When SrOsF6 in R-3m (on the lattice of BaOsF6) is calculated with HSE06, the net magnetic moment μ is 0.25 Bohr magnetons per atom.
When tetragonal CrMo2N2Nb in P4mm (+1% equibiaxial strain in (001)) is calculated with r2SCAN (remark: doubtful), the net magnetic moment μ is 0.38 Bohr magnetons per atom.
We ran r2SCAN on tetragonal bilayer Ruddlesden–Popper La3Ni2O7 and found that its net magnetic moment μ is 0.25 Bohr magnetons per atom.
When tetragonal Co2CrNPd in P4/mmm (uniaxially strained by +1.6% along [001]) is calculated with r2SCAN, the net magnetic moment μ is 1.31 Bohr magnetons per atom.